DFT results

Formula  Space group  System  Theory  Remark  Result
C6H8Al2O4  No. 2  -  HSE06+D3(BJ)  -  theoretical minimum direct band gap 4.404 eV
YNi2Ga2  No. 70  -  HSE06  -  theoretical band gap 0.00 eV
inverse perovskite Ti3InN  -  -  SCAN  doubtful: it includes the strain energy of another functional's geometry  enthalpy of formation -1.04 eV atom⁻¹
C14H8AuP6O2  No. 2  external pressure of 3 GPa  r²SCAN+D3(BJ)  -  V/N 11.2 Å³ per atom